In₆GaN₇ (Imm2), neutral Ga self-interstitial, 28 atoms per supercell, pure elements as reference | DFT (PBEsol) | energy of formation: 3.89 eV
Sc₄GaAl₂N₇ (Cm), Ti substituting for Sc (site 3 of 4), sublattice concentration 1/12 | r2SCAN+SOC (remark: doubtful: it includes the strain energy of another functional's geometry) | energy of substitution: 0.70 eV
CaNi₄B (P6/mmm) | DFT (PBEsol) | density of states within about 0.4 eV of the Fermi energy: 0.921 states/eV per atom
Pt₅PdZn₄ (P4/mmm) | DFT (r2SCAN) | formation enthalpy: -0.52 eV/atom